BiSO [I4/mmm] by GGA-PBEsol → E_form -0.86 eV atom⁻¹
triclinic Li2AlGaTeSe3 [P1] by HSE → theoretical electronic band gap 3.14 eV
cubic calcium dioxide (CaO2) [Pa-3] by LDA (remark: doubtful: it includes the strain energy of another functional's geometry) → E_form -2.25 eV atom⁻¹; vs observed: CaO2 (I4/mmm): formation enthalpy -652.7 kJ/mol (298 K)
triclinic AuGaBrI3 [P1] by PET-OMat-S+D3(BJ) (machine-learned potential) → G_VRH 5.92 GPa, Hill Young's modulus E_H 15.27 GPa, Hill-averaged Poisson ratio 0.290
rhombohedral Co3Al3Si [R-3m], As substituting for Si (As(Si)), sublattice concentration 1/4 by v2-sregTM (remark: doubtful) → net spin magnetisation per cell 5.301 μ_B
(100)-oriented tetragonal Mg2AgGaS4 surface [I-42m], 14.2-Å-thick slab by r²SCAN → specific surface energy 0.93 J/m²
tetragonal Rh2PtAl [I-4m2], neutral Rh vacancy (V(Rh)) (site 2 of 2), 32-atom host supercell by r²SCAN → average outward relaxation of the first-neighbor shell around the defect -0.021 angstrom, maximum change in position of a host atom 0.061 angstrom
TiSn4S9Se [Cm], sheet, 1 layer by r²SCAN+rVV10 → cleavage energy E_cl 0.27 J/m²
VFe4AlSi2 [R-3m], (11-20) surface, 7.8 Å film by r²SCAN (remark: doubtful) → mean nearest-neighbour distance 2.357 angstrom, distance between the top and bottom atomic planes of the slab 6.158 angstrom, shortest nearest-neighbor distance 2.312 angstrom
rhombohedral magnesium hafnate (MgHfO3) [R-3], neutral Hf vacancy (V(Hf)), 40-atom supercell, referenced to the pure elements by r²SCAN+D3(BJ) → formation energy 16.59 eV
orthorhombic Zr2Hf4SeS [Amm2] by HSE → shear sound speed (polycrystalline) 2.458 km s⁻¹, elastic Debye temperature θ_D 302.6 K
orthorhombic CaPdPtGe2 [Cmme], As substituting for Ge (As(Ge)) (5-fold site), sublattice concentration 1/12 by r²SCAN+SOC → DOS near E_F (about ±0.4 eV) 0.439 states/eV per atom
rhombohedral YSc6InN8 [R3m], neutral N vacancy (V(N)) (site 8 of 8), 48-atom supercell, referenced to the pure elements by r²SCAN → formation energy 3.72 eV
Ga2GeO5 [Pnnm], Cd substituting for Ga (6-fold site), 1 in 8 by GGA-PBEsol → substitution energy 3.84 eV
AsP3 [R3], neutral As vacancy, 36-atom cell, P-rich by HSE (remark: doubtful: it includes the strain energy of another functional's geometry) → formation energy 3.10 eV
tetragonal Li4Al3GaSe8 [I-4m2] by PET-MAD-S 1.6 (machine-learned potential) → incompressibility 41 GPa